## yttrium tungsten nitride (YWN3) (No. 11)
r²SCAN results
elastic stiffness C11: 222 GPa
elastic stiffness C12: 66.3 GPa
elastic stiffness C13: 27.3 GPa
elastic stiffness C22: 188 GPa
elastic stiffness C23: 88.3 GPa
elastic stiffness C33: 204 GPa

## NaLa2TaO6 (P21/c)
r²SCAN results
elastic stiffness C11: 204 GPa
elastic stiffness C12: 85.3 GPa
elastic stiffness C13: 68.7 GPa
elastic stiffness C22: 175 GPa
elastic stiffness C23: 74.4 GPa
elastic stiffness C33: 154 GPa